We ran PBEsol on the (100) ordered ZnSe0.2Te0.8 surface (I-4m2) (6.4 Å film) and found that its EA is 3.77 eV. When a thin film exposing the (110) face of Sr-Mg compound Sr4Mg3 (about 9 Å thick) is calculated with PBEsol, the unit cell dimension a is 5.716 Å, the unit-cell edge length b is 32.66 Å, the avg. NN distance r_NN is 3.402 Å and the vertical distance between the top and bottom atoms is 6.002 Å. Experimentally, Sm2Ru2O7 (Fd-3m) has a = 10.28 Å (pyrochlore). When the samarium ruthenium oxide Sm2Ru2O7 (Fd-3m) is calculated with PBEsol, the unit cell dimension a is 10.19 Å. When tellurium substituting for selenium in MgCdSSe (Pmc2_1) (1 in 8) is calculated with DD-r2SCANH, the calculated maximum bandgap in the neighbourhood of the Fermi energy is 3.413 eV and the calculated energy of the lowest unoccupied state relative to the highest occupied state is 3.413 eV. We ran r²SCAN on W substituting for Mn in MnAl6 (Cmcm) (1 in 4) and found that its DOS within ~0.4 eV of E_F is 0.353 states/eV per atom. When a thin film exposing the (110) face of W-Ag compound W6Ag (about 8 Å thick ({521} on the underlying cubic axes), with Ta for the outermost W) is calculated with HSE06, the calculated energy band gap is 0.00 eV. When a (11-20)-oriented surface of sodium fluoride NaF3 (R-3m) (5.6 Å film) is calculated with r²SCAN, the ionisation energy is 8.20 eV. When the Zr-Ir-Pt-Ag compound Zr4IrPt7Ag4 (C2/m) (close pair) is calculated with HSE06 (remark: doubtful: it includes the strain energy of another functional's geometry), the pair interaction energy (negative = attractive) is -0.005 eV. We ran r²SCAN on the Ti-Ag-Cu compound TiAgCu4 (F-43m) and found that its unit cell dimension a is 6.810 Å. We ran TM on the Nb-Ag-Au-In compound Nb2AgAuIn2 (Amm2) and found that its DOS within ~0.4 eV of E_F is 0.898 states/eV per atom. When a nanosheet of hafnium tin selenide Hf2SnSe6 (C2/m) (2 layers) is calculated with HSE06+D3, the cleavage energy E_cl is 0.24 J m-2. We ran PBEsol on a thin film exposing the (010) face of silver cobalt nickel fluoride AgCo2NiF8 (about 10 Å thick (on the ordered crystal's own axes)) (remark: not the ground state) and found that its work function is 6.26 eV. We ran r²SCAN on a neutral Ru-on-P antisite in BaRu2BP (I4mm) (25-atom cell, from the pure elements) and found that its defect formation energy is 5.79 eV. When gold substituting for calcium in calcium oxide CaO (1 in 16) is calculated with SevenNet-0 (machine-learned potential), the substitutional energy is 6.54 eV. We ran r²SCAN on chromium substituting for bismuth (6-fold site) in bismuth oxide BiO2 (P-1) (1 in 12) and found that its unit cell dimension a is 5.133 Å, its unit-cell edge length b is 5.588 Å, its cell length c is 6.591 Å, its doped-site bond distance d_avg, averaged over the 6 nearest neighbours is 1.914 Å and its lattice volume change on a per-atom basis is -2.111 %. When the Zr-Co-Cu compound ZrCoCu2 (Fmmm) is calculated with SevenNet-l3i5 (machine-learned potential), the VRH shear modulus G is 28.88 GPa, the Young's modulus E in the Hill approximation is 81.40 GPa, the elastic stiffness coefficient c11 is 161.7 GPa, the elastic stiffness coefficient c12 is 155.2 GPa, the elastic stiffness coefficient c13 is 121.7 GPa and the elastic stiffness coefficient c33 is 229.7 GPa.